| compound | method | remark | result |
|---|---|---|---|
| Pd₃Ba deposited on ZrO₂ | r²SCAN | a learned potential made the glass; this method failed a lab check: effective work function on HfO₂ | metal gate effective work function 3.89 eV |
| Re₃Pt deposited on ZrO₂ | r²SCAN | a learned potential made the glass; this method failed a lab check: effective work function on HfO₂ | metal gate effective work function 4.38 eV |
| CoSn deposited on ZrO₂ | r²SCAN | a learned potential made the glass; this method failed a lab check: effective work function on HfO₂ | metal gate effective work function 4.30 eV |
| Ta3Rh on amorphous SiO2 | r²SCAN | a learned potential made the glass | metal gate effective work function 3.98 eV; vacuum work function of the separated metal slab 4.02 eV; W_sep (unrelaxed) 1.87 J/m² |
| Co3Ta on amorphous HfO2 | r²SCAN | a learned potential made the glass; this method failed a lab check: effective work function on HfO₂ | metal gate effective work function 4.03 eV |
| TiW deposited on ZrO₂ | r²SCAN | a learned potential made the glass; this method failed a lab check: effective work function on HfO₂ | metal gate effective work function 3.72 eV |
| Ta3Y on amorphous ZrO2 | r²SCAN | a learned potential made the glass; this method failed a lab check: effective work function on HfO₂ | metal gate effective work function 3.60 eV |
| BeTa deposited on HfO₂ | r²SCAN | a learned potential made the glass; this method failed a lab check: effective work function on HfO₂ | metal gate effective work function 3.68 eV |
| Ti3Mo on amorphous Al2O3 | r²SCAN | a learned potential made the glass; this method failed a lab check: effective work function on HfO₂ | metal gate effective work function 3.84 eV |
| ScY deposited on SiO₂ | r²SCAN | a learned potential made the glass | metal gate effective work function 3.29 eV; vacuum work function of the separated metal slab 2.90 eV; W_sep (unrelaxed) 3.82 J/m² |
| Sn3Hf on amorphous Al2O3 | r²SCAN | a learned potential made the glass; this method failed a lab check: effective work function on HfO₂ | metal gate effective work function 4.29 eV |
| Ni3Pb on amorphous SiO2 | r²SCAN | a learned potential made the glass | metal gate effective work function 4.12 eV; vacuum work function of the separated metal slab 4.07 eV; W_sep (unrelaxed) 0.062 J/m² |
| NbSb deposited on Al₂O₃ | r²SCAN | a learned potential made the glass; this method failed a lab check: effective work function on HfO₂ | metal gate effective work function 4.49 eV |
| Ni3Pt on amorphous SiO2 | r²SCAN | a learned potential made the glass | metal gate effective work function 4.51 eV; vacuum work function of the separated metal slab 4.74 eV; W_sep (unrelaxed) 0.681 J/m² |
| AgIr deposited on Al₂O₃ | r²SCAN | a learned potential made the glass; this method failed a lab check: effective work function on HfO₂ | metal gate effective work function 4.22 eV |
| Bi3W on amorphous SiO2 | r²SCAN | a learned potential made the glass | metal gate effective work function 4.08 eV; vacuum work function of the separated metal slab 4.04 eV; W_sep (unrelaxed) 0.087 J/m² |
| Nb₃Si deposited on HfO₂ | r²SCAN | a learned potential made the glass; this method failed a lab check: effective work function on HfO₂ | metal gate effective work function 3.78 eV |
| RhTa on amorphous HfO2 | r²SCAN | a learned potential made the glass; this method failed a lab check: effective work function on HfO₂ | metal gate effective work function 3.96 eV |
| Zr3Pt on amorphous SiO2 | r²SCAN | a learned potential made the glass | metal gate effective work function 3.68 eV; vacuum work function of the separated metal slab 3.29 eV; W_sep (unrelaxed) 2.98 J/m² |
| WZn on amorphous HfO2 | r²SCAN | a learned potential made the glass; this method failed a lab check: effective work function on HfO₂ | metal gate effective work function 3.85 eV |
| MgMo on amorphous HfSiO4 | r²SCAN | a learned potential made the glass; this method failed a lab check: effective work function on HfO₂ | metal gate effective work function 3.74 eV |
| CoSc deposited on Al₂O₃ | r²SCAN | a learned potential made the glass; this method failed a lab check: effective work function on HfO₂ | metal gate effective work function 3.45 eV |
| Ir3Ba on amorphous Al2O3 | r²SCAN | a learned potential made the glass; this method failed a lab check: effective work function on HfO₂ | metal gate effective work function 3.45 eV |
| Ti3Co on amorphous ZrO2 | r²SCAN | a learned potential made the glass; this method failed a lab check: effective work function on HfO₂ | metal gate effective work function 3.70 eV |